Calculated properties

compound & symmetry & theory & result \\
\hline
NbCoGa5 & P4/mmm & r2SCAN & Fermi-level DOS projected onto Nb 4d orbitals (per eV per Nb atom) 1.13; Fermi-level DOS projected onto Co 3d orbitals (per eV per Co atom) 0.46; Fermi-level DOS projected onto Ga 4s orbitals (per eV per Ga atom) 0.049; Fermi-level DOS projected onto Ga 4p orbitals (per eV per Ga atom) 0.19 \\
Li2PuN2 & P-3m1 & r2SCAN & Fermi-level DOS projected onto Pu 6d orbitals (per eV per Pu atom) 0.041; Fermi-level DOS projected onto Pu 5f orbitals (per eV per Pu atom) 0.61; Fermi-level DOS projected onto N 2p orbitals (per eV per N atom) 0.040 \\